{"compound": "amorphous-phase In₂O₃", "system": "O atom (neighbours In at 2.00 Å (which has 5 O), In at 2.07 Å (5 O), In at 2.12 Å (5 O)), defect-free, quenched sample 5, 1 eV broadening, energy scale calibrated to ZnO's measured peak", "method": "r²SCAN with half a core hole", "remark": "such values missed their lab check; a learned potential made the glass", "onset of the O K-edge absorption (where the cross-section reaches 0.25 Mb) [eV]": 531.19, "centroid of the O K-edge absorption (over 528 to 548 eV) [eV]": 538.51, "peak energy of the O K-edge absorption (1st of 4 peaks) [eV]": 533.7, "peak energy of the O K-edge absorption (2nd of 4 peaks) [eV]": 536.8, "peak energy of the O K-edge absorption (3rd of 4 peaks) [eV]": 540.3, "peak energy of the O K-edge absorption (4th of 4 peaks) [eV]": 544.9}
{"compound": "a-GaZnO (Ga:Zn = 5:1)", "system": "O atom (of those within 4 Å) whose 1s level changes most at an O vacancy (charge +2)", "method": "r²SCAN with half a core hole", "remark": "such values missed their lab check; a learned potential made the glass; some sites include a lasting rearrangement of the glass", "onset of the O K-edge absorption (where the cross-section reaches 0.25 Mb, with 1 eV broadening, calibrated to ZnO's measured peak, mean over the 5 sites where it's bonded to 3 Ga and 1 Zn) [eV]": 532.70, "centroid of the O K-edge absorption (over 528 to 548 eV, with 1 eV broadening, calibrated to ZnO's measured peak, mean over 35 sites) [eV]": 539.07, "centroid of the O K-edge absorption (over 528 to 548 eV, with 1 eV broadening, calibrated to ZnO's measured peak, lowest of 35 sites) [eV]": 538.61, "centroid of the O K-edge absorption (over 528 to 548 eV, with 1 eV broadening, calibrated to ZnO's measured peak, highest of 35 sites) [eV]": 539.57, "scatter (1σ) of the centroid of the O K-edge absorption (over 35 sites) [eV]": 0.27, "centroid of the O K-edge absorption (over 528 to 548 eV, with 1 eV broadening, calibrated to ZnO's measured peak, mean over the 6 sites where it's bonded to 2 Ga and 1 Zn) [eV]": 539.06}